Simulation summary

r2SCAN gives the AlPdMg4(100) surface (I422, #97) (6.7 Å slab) an average distance from each atom to its closest neighbor of 2.665 Å, a slab thickness between the outermost nuclei of 5.113 Å and a minimum nearest-neighbour distance of 2.615 Å. r²SCAN+D3(BJ)-ATM+SOC gives ZnAuLaAs2 (P3m1, #156) a N(E) within ~0.4 eV of EF of 0.083 states/eV per atom. r2SCAN gives SnPb4SSe4 (I4/m, #87) a cell volume per atom of 28.5 Å³ per atom. PBEsol predicts that the (100) surface of MgHg2Te3 (Imm2) (9.2 Å film) has an electron affinity of 4.08 eV. HSE06 gives the BiLaO2Te(100) surface (I4mm, #107) (8.1 Å slab) a VBM depth below vacuum of 4.19 eV. HSE06 gives the (11-20) surface of InAl3PAs3 (R3m) (4.1 Å film) a γ_surf of 0.61 J m-2. PBEsol predicts that Hf6InN (R-3) has a ΔEf of -0.54 eV atom⁻¹. r²SCAN+rVV10 predicts that substitutional Sc (Sc(Cr)) (12-fold site) in A15 elemental chromium (substituted fraction x = 1/32) has a N(E) within ~0.4 eV of EF of 0.838 states/eV per atom. PBEsol gives the (010) surface of CdZn4Te5 (Cm) (6.5 Å film) an electron affinity of 3.73 eV. SevenNet-l3i5 (machine-learned potential) predicts that Li4SO (P4/mmm, #123) (remark: doubtful: the cell and its end members may not have kept one structure) has a mixing enthalpy with respect to Fm-3m Li2S and Fm-3m Li2O of 130.5 meV per atom. HSE06 predicts that Ti on the vanadium site (Ti(V)) (4-fold site) in K3V5O14 (potassium pentavanadate) (P31m, #157) (substituted fraction x = 1/10) (remark: doubtful: the k-mesh, or the interpolation on it, may be too coarse) has a theoretical E_LUMO − E_HOMO of 0.520 eV. PBEsol gives the Rh2Mo(001) surface (Pnma, #62) (12.3 Å slab) a vacuum work function of 4.37 eV. PBEsol gives the beta-barium fluorozirconate(110) surface (9.5 Å slab) an electron affinity of 2.06 eV. HSE06 gives NbV2TiO8 (Pm, #6) a net magnetization of 0.25 Bohr magnetons per atom. HSE06 predicts that W2V (I4/mmm, #139) has a N(E) within ~0.2 eV of EF of 0.410 states/eV per atom and an average vF of 7.406 10⁵ m/s. PBEsol gives PtAg3 (I4/mmm) an elastic Debye temperature θD of 240.0 K. r²SCAN+rVV10 predicts that a neutral Ru vacancy in ScRuRh2B (P4/mmm) (30-atom cell, from the pure elements) has a ΔEf of 0.77 eV. r²SCAN+D3(BJ)-ATM gives Cd substituting for Zn in Cu3Zn (I4/mmm) (1 in 9) a N(E) within ~0.4 eV of EF of 0.271 states/eV per atom. PBEsol predicts that Ag on the Mn site (Ag(Mn)) (next to 4 Mn and 4 Si) in Mn3Si (trimanganese silicide) (Fm-3m, #225) (substituted fraction x = 1/24) (remark: doubtful) has a N(E) within ~0.4 eV of EF of 0.885 states/eV per atom, a near-EF spin polarization of 57.42 %, a net spin magnetization integrated over the cell of 12.32 Bohr magnetons and a largest local spin magnetic moment μ_spin of 2.269 Bohr magnetons. PBEsol predicts that neutral antisite Co on the Hf sublattice (Co(Hf)) in CoHfGe (P-62c, #190) (36-site supercell) has a N(E) within ~0.4 eV of EF of 0.544 states/eV per atom, a near-EF spin polarization of -3.72 %, a net spin magnetization integrated over the cell of 1.511 Bohr magnetons and a largest local spin magnetic moment μ_spin of 1.316 Bohr magnetons. r2SCAN predicts that NiNbSi (Pnma, #62) has an elastic Debye temperature θD of 527.1 K. Experimentally, Si0.5Ge0.5 (alloy, amorphous) has an optical gap of 1.45 eV (film, hydrogenated a-Si,Ge:H, about 50 at.% Ge, glow discharge, Tauc plot). HSE06 predicts that As on the Ge site (As(Ge)) (next to 4 Si) in ordered Si0.5Ge0.5 (P-4m2, #115) (substituted fraction x = 1/32) has a theoretical largest Eg near the Fermi energy of 0.801 eV and a theoretical E_LUMO − E_HOMO of 0.000 eV. optB88-vdW predicts that S on the N site (S(N)) in V4CP2N (P-3m1, #164) (substituted fraction x = 1/4) (remark: doubtful: it includes the strain energy of another functional's geometry) has a ΔE_sub of 1.47 eV. optB86b-vdW gives Ni2Pt3Co (C2/m, #12) (remark: doubtful: it includes the strain energy of another functional's geometry) a ΔEf of -0.06 eV atom⁻¹.